Simulation summary

At the DFT-r2SCAN level, MgBeGe2P3Sb (P1) shows an atomic volume of 21.6 Å³ per atom.
According to MACE-MPA-0 (machine-learned potential), Mn2SnPb3 (Fmm2) has an atomic volume of 23.6 Å³ per atom.
According to DFT-r2SCAN, Ti2Fe3Pt4 (C2/m) has an atomic volume of 14.3 Å³ per atom.
According to EAM (force field), Pd2Ni3 (Pm) has an atomic volume of 12.7 Å³ per atom.
At the r2SCAN+D3(BJ)-ATM level, Sc2InN3 (Cmcm) shows an atomic volume of 11.7 Å³ per atom.
According to DFT-HSE06, ordered Mg0.25Hg0.25Zn0.5S (Cm) has an atomic volume of 22.1 Å³ per atom.
At the DFT-PBEsol level, IrPt2Al4 (C2/m) shows an atomic volume of 15.1 Å³ per atom.
At the DFT-PBEsol level, CoNi5 (P2/m) shows an atomic volume of 10.4 Å³ per atom.